DFT results

According to RPBE + harmonic transition-state theory on rescaled rev-vdW-DF2 geometries and vibrations, inward diffusion of S at the Pd(111) surface (1.7 S atoms/nm², from its most stable site up to 2.15 Å deep to that 2.15 to 4.3 Å deep) (remark: not checked against measurements; a host atom moved far off its site; the saddle leads to a state with a displaced host atom) has a log₁₀ k (T = 200 °C, k in s⁻¹) of -1.5, a log₁₀ k (T = 300 °C, k in s⁻¹) of 1.0 and a log₁₀ k (T = 400 °C, k in s⁻¹) of 2.8.
At the r2SCAN ΔSCF level, a Hf atom (bonded to 4 O at 1.96 to 2.34 Å, 1 Al at 3.05 Å and 1 La at 3.33 Å; bonded to the added La; 2.8 Å into the monoclinic HfO2(001) from the electrode's outer plane) at La on Ti's site (0.5 Å outside the electrode's outer plane) in a stack of monoclinic HfO₂(001) sandwiched between Ti₃AlC(001) electrodes (remark: atoms' shifts narrowly missed their lab check; one small model of the interface; atoms move off their sites; the stack's own moments are left out; without the defect, a final state screened by an electron from the metal, up to 1 eV under the poorly screened one; a final state screened by an electron from the metal, up to 1 eV under the poorly screened one; the frozen core made Hf's shifts 21% too large in test molecules) shows a change in the same atom's Hf 4f binding energy on introducing the defect of -0.31 eV.
At the r²SCAN level, interstitial C in Ta4N5 [I4/m] (under 1 bar each of CH4 and H2, if no compound forms) (remark: not checked against measurements) shows a common logarithm of the equilibrium C-to-host atom ratio in solid solution at 100 °C of -49.5, a common logarithm of the equilibrium C-to-host atom ratio in solid solution at 400 °C of -25.5 and a common logarithm of the equilibrium C-to-host atom ratio in solid solution at 800 °C of -14.2.
According to r²SCAN, an O atom (bonded to 3 In and 1 Ga; 3.61 Å from the defect) at interstitial H (charge +1; as a hydroxyl; nearest metals Ga at 2.4 Å, In at 2.6 Å, Ga at 2.9 Å, In at 2.9 Å and In at 3.1 Å) in amorphous indium gallium oxide with an atomic In:Ga ratio of 2:1 (remark: such values missed their lab check; a learned potential made the glass) has a ¹⁷O C_Q of 2.73 MHz and a η_Q of 0.46.
According to HSE, Ga on Hf's site near the interface of amorphous HfO2 on amorphous In3GaZn2O8 (5.8 Å into the amorphous HfO2 from interface 2, at a site bonded to 6 O, Fermi level at the VBM of amorphous In3GaZn2O8, against α-Ga and hcp Hf) (remark: one site in one model; a hybrid's energy for a metal is a doubtful reference; not checked against measurements) has a formation energy (q = +1) of 5.05 eV, a formation energy (q = 0) of 6.76 eV and a formation energy (q = -1) of 7.77 eV.
At the r²SCAN level, polar orthorhombic (Pca21) ZrO2 with Ca on 6.25% of the cation sites and Nb on 12.5% of the cation sites (stress-free, one quasi-random Zr26Nb4Ca2O64 cell, lowest unconstrained path found for polarization reversal in 32 formula units) (remark: not checked against measurements) shows a polarization switching barrier of 19.5 meV per formula unit.
According to r²SCAN, an O atom (bonded to 1 In, 1 Ga and 1 Zn; 3.05 Å from the defect) at an O vacancy (charge 0; the missing O was bonded to 2 In and 2 Zn; nearest metals In at 1.9 Å, In at 1.9 Å, Zn at 2.2 Å, Zn at 2.3 Å and Ga at 3.4 Å) in amorphous InGaZnO4 (cooled at 3 K/ps) (remark: such values missed their lab check; a learned potential made the glass) has a ¹⁷O C_Q of 4.68 MHz and a η_Q of 0.07.
According to RPBE//rev-vdW-DF2, the reaction Mo((CH3)3CN)2(N(CH3)2)2* → Mo((CH3)3CN)2(CH3NCH2)(N(CH3)2)* + H* on Si-terminated tetragonal MoSi2(112) precovered with 4.8 H per nm² (1.65 nm² cell) (remark: the barrier may be far too high, as the path may not begin at the reactant's lowest pose; the surface itself rearranges; the layer rearranges into a higher form than its reference, and a lower one may exist) has an energy of the activated complex relative to the reactant in the gas phase of 2.29 eV and a TS energy shift, covered minus clean surface, gas-referenced of 0.24 eV.